First-principles data

When the S-doped Mo Σ5(310) grain boundary (substitution at the loose site) is calculated with LDA (SIESTA, on a learned potential's structure, single-ζ), the specific GB resistivity γ is 1.152 fΩ m².
When oxygen on a monolayer of Rh on Ir on Ag(111) at +2% strain is calculated with PET-MAD (a learned potential), the oxygen adsorption energy (θ = 1/4 ML) is -3.36 eV, the differential O chemisorption energy (1/4 → 1/2 ML) is -3.00 eV, the E_ads(O) from 1/2 to 1 ML is -2.38 eV and the ν_⊥(O) at 1/4 ML is 389 cm-1.